Computed values

Q: What does DFT (LDA) give for (La,Gd):ZrO₂, tetragonal P42/nmc, 3.12% La plus 3.12% Gd cation-site substitution with compensating vacancies on 1.56% of O sites (cell and ions relaxed to zero stress, single Zr₃₀LaGdO₆₃ SQS cell) (remark: the same calculation in r2SCAN+rVV10 missed its lab check)?
A: The total energy relative to the ferroelectric orthorhombic phase (Pca21) is -16.4 meV per formula unit.

Task: estimate the DFT (PBEsol) result for monoclinic Hf₀.₅Zr₀.₅O₂, space group P21/c, with Te substituted on 12.5% of the cation sublattice (cell and ions relaxed to zero stress, single Hf₁₄Zr₁₄Te₄O₆₄ SQS cell) (remark: not checked against measurements).
Answer: total energy relative to the ferroelectric orthorhombic phase (Pca21) -54.9 meV per formula unit

Task: estimate the r2SCAN+rVV10 result for antipolar orthorhombic (Pbca) ZrO2 with Ca on 3.12% of the cation sites and Mo on 3.12% of the cation sites (stress-free, one quasi-random Zr30CaMoO64 cell) (remark: not checked against measurements).
Answer: total energy relative to the ferroelectric orthorhombic phase (Pca21) -14.3 meV per formula unit

Task: estimate the DFT (LDA) result for monoclinic (P21/c) Hf0.5Zr0.5O2 with Te on 3.12% of the cation sites (stress-free, one quasi-random Zr16Hf15TeO64 cell) (remark: not checked against measurements).
Answer: total energy relative to the ferroelectric orthorhombic phase (Pca21) -44.8 meV per formula unit

Q: What does r2SCAN+rVV10 give for (La,Ge):ZrO₂, tetragonal P42/nmc, 6.25% La plus 3.12% Ge cation-site substitution with compensating vacancies on 1.56% of O sites (cell and ions relaxed to zero stress, single Zr₂₉La₂GeO₆₃ SQS cell) (remark: this method missed its lab check)?
A: The total energy relative to the ferroelectric orthorhombic phase (Pca21) is -36.1 meV per formula unit.

Q: What does DFT (PBEsol) give for monoclinic (P21/c) ZrO2 with Y on 6.25% of the cation sites, Ga on 6.25% of the cation sites and compensating vacancies on 3.12% of the O sites (stress-free, one quasi-random Zr28Y2Ga2O62 cell) (remark: not checked against measurements)?
A: The total energy relative to the ferroelectric orthorhombic phase (Pca21) is -34.3 meV per formula unit.

Task: estimate the r2SCAN+rVV10 result for Ca-doped m-ZrO₂ (space group P21/c), 3.12 cat.% Ca, with 1.56% compensating and 1.56% uncompensated vacancies on the O sites (cell and ions relaxed to zero stress, single Zr₃₁CaO₆₂ SQS cell) (remark: not checked against measurements).
Answer: total energy relative to the ferroelectric orthorhombic phase (Pca21) -22.2 meV per formula unit

Task: estimate the DFT (r2SCAN) result for antipolar orthorhombic (Pbca) ZrO2 with Mg on 3.12% of the cation sites and compensating vacancies on 1.56% of the O sites (stress-free, one quasi-random Zr31MgO63 cell) (remark: not checked against measurements).
Answer: total energy relative to the ferroelectric orthorhombic phase (Pca21) -6.9 meV per formula unit

Task: estimate the r2SCAN+rVV10 result for P42/nmc tetragonal ZrO₂, Sc on 6.25% of cation sites, compensating O vacancies on 1.56% of O sites (cell and ions relaxed to zero stress, single Zr₃₀Sc₂O₆₃ SQS cell) (remark: this method missed its lab check).
Answer: total energy relative to the ferroelectric orthorhombic phase (Pca21) 9.7 meV per formula unit

Q: What does DFT (PBEsol) give for P42/nmc tetragonal ZrO₂ containing 12.5% lanthanum and 12.5% tantalum on the metal sites (cell and ions relaxed to zero stress, single Zr₂₄La₄Ta₄O₆₄ SQS cell) (remark: the same calculation in r2SCAN+rVV10 missed its lab check; the polar phase is strongly distorted)?
A: The total energy relative to the ferroelectric orthorhombic phase (Pca21) is -34.8 meV per formula unit.

Task: estimate the HSE06 on r2SCAN+rVV10 geometries result for monoclinic HfO₂ (P21/c) with compensating vacancies on 1.56% of the O sites and 6.25 cat.% Al successively filling adjacent cation planes perpendicular to the b axis of the polar phase (no applied stress or strain, modeled with a Hf₃₀Al₂O₆₃ cell) (remark: not checked against measurements).
Answer: total energy relative to the ferroelectric orthorhombic phase (Pca21) -66.6 meV per formula unit

Task: estimate the r2SCAN+rVV10 result for Ni-doped monoclinic HfO₂ (P21/c) with Ni on 9.38% of cation sites and charge-compensating vacancies on 4.69% of O sites (cell and ions relaxed to zero stress, single Hf₂₉Ni₃O₆₁ SQS cell) (remark: not checked against measurements).
Answer: total energy relative to the ferroelectric orthorhombic phase (Pca21) -26.2 meV per formula unit

Task: estimate the DFT (r2SCAN) result for P42/nmc tetragonal ZrO₂, Nd on 12.5% of cation sites, compensating O vacancies on 3.12% of O sites (cell and ions relaxed to zero stress, single Zr₂₈Nd₄O₆₂ SQS cell) (remark: the same calculation in r2SCAN+rVV10 missed its lab check; the polar phase is strongly distorted).
Answer: total energy relative to the ferroelectric orthorhombic phase (Pca21) -22.9 meV per formula unit

Task: estimate the r2SCAN+rVV10 result for (Y,Sc):Hf₀.₅Zr₀.₅O₂, tetragonal P42/nmc, 6.25% Y plus 6.25% Sc cation-site substitution with compensating vacancies on 3.12% of O sites (cell and ions relaxed to zero stress, single Hf₁₄Zr₁₄Y₂Sc₂O₆₂ SQS cell) (remark: this method missed its lab check; the polar phase is strongly distorted).
Answer: total energy relative to the ferroelectric orthorhombic phase (Pca21) -3.7 meV per formula unit

Q: What does DFT (LDA) give for antipolar orthorhombic (Pbca) ZrO₂ doped with 6.25 cat.% Bi, charge-compensated by oxygen vacancies on 1.56% of the O sites (cell and ions relaxed to zero stress, single Zr₃₀Bi₂O₆₃ SQS cell) (remark: not checked against measurements)?
A: The total energy relative to the ferroelectric orthorhombic phase (Pca21) is -8.0 meV per formula unit.

Task: estimate the r2SCAN+rVV10 result for antipolar orthorhombic (Pbca) ZrO2 with Ga on 3.12% of the cation sites and Ta on 3.12% of the cation sites (stress-free, one quasi-random Zr30GaTaO64 cell) (remark: not checked against measurements).
Answer: total energy relative to the ferroelectric orthorhombic phase (Pca21) -9.1 meV per formula unit

Task: estimate the r2SCAN+rVV10 result for m-Hf₀.₅Zr₀.₅O₂ (space group P21/c) with substitutional La at 12.5% and Ge at 6.25% of cation sites plus charge-compensating vacancies at 3.12% of O sites (cell and ions relaxed to zero stress, single Hf₁₃Zr₁₃La₄Ge₂O₆₂ SQS cell) (remark: not checked against measurements).
Answer: total energy relative to the ferroelectric orthorhombic phase (Pca21) 14.9 meV per formula unit

Task: estimate the HSE06 on r2SCAN+rVV10 geometries result for antipolar Pbca HfO₂ co-doped with 6.25% Y and 3.12% Ti on the cation sublattice and charge-compensated by 1.56% vacancies on the O sublattice (cell and ions relaxed to zero stress, single Hf₂₉Y₂TiO₆₃ SQS cell) (remark: not checked against measurements).
Answer: total energy relative to the ferroelectric orthorhombic phase (Pca21) -11.2 meV per formula unit

Q: What does DFT (PBEsol) give for P42/nmc tetragonal ZrO₂, Be on 9.38% of cation sites, compensating O vacancies on 4.69% of O sites (cell and ions relaxed to zero stress, single Zr₂₉Be₃O₆₁ SQS cell) (remark: the same calculation in r2SCAN+rVV10 missed its lab check; a more distorted form of the stress-free polar phase is lower; the tetragonal cell is distorted, and is tetragonal only on average)?
A: The total energy relative to the ferroelectric orthorhombic phase (Pca21) is -101.5 meV per formula unit.

Task: estimate the r2SCAN+rVV10 result for antipolar orthorhombic (Pbca) ZrO₂ doped with 6.25 cat.% La, charge-compensated by oxygen vacancies on 1.56% of the O sites (cell and ions relaxed to zero stress, single Zr₃₀La₂O₆₃ SQS cell) (remark: not checked against measurements).
Answer: total energy relative to the ferroelectric orthorhombic phase (Pca21) -6.1 meV per formula unit

Task: estimate the r2SCAN+rVV10 result for the nonpolar orthorhombic Pbcn polymorph of Hf₀.₅Zr₀.₅O₂ in which La occupies 6.25% of the metal positions and F occupies 3.12% of the anion positions (cell and ions relaxed to zero stress, single Hf₁₅Zr₁₅La₂O₆₂F₂ SQS cell) (remark: not checked against measurements).
Answer: total energy relative to the ferroelectric orthorhombic phase (Pca21) 77.2 meV per formula unit

Task: estimate the r2SCAN+rVV10 result for Sc/Ta co-doped orthorhombic Pbcn HfO₂ with 6.25% Sc and 6.25% Ta on the cation sites (cell and ions relaxed to zero stress, single Hf₂₈Sc₂Ta₂O₆₄ SQS cell) (remark: not checked against measurements).
Answer: total energy relative to the ferroelectric orthorhombic phase (Pca21) 53.8 meV per formula unit

Q: What does DFT (r2SCAN) give for tetragonal (P42/nmc) HfO2 with Y on 6.25% of the cation sites, compensating vacancies on 1.56% of the O sites and uncompensated vacancies on 3.12% of the O sites (stress-free, one quasi-random Hf30Y2O61 cell) (remark: the same calculation in r2SCAN+rVV10 missed its lab check; an electronic state is unsure)?
A: The total energy relative to the ferroelectric orthorhombic phase (Pca21) is 26.9 meV per formula unit.

Task: estimate the HSE06 on r2SCAN+rVV10 geometries result for HfO₂ + 12.5 at.% Sc + 12.5 at.% Ta (cation basis), orthorhombic Pbca, antipolar (cell and ions relaxed to zero stress, single Hf₂₄Sc₄Ta₄O₆₄ SQS cell) (remark: not checked against measurements).
Answer: total energy relative to the ferroelectric orthorhombic phase (Pca21) -12.0 meV per formula unit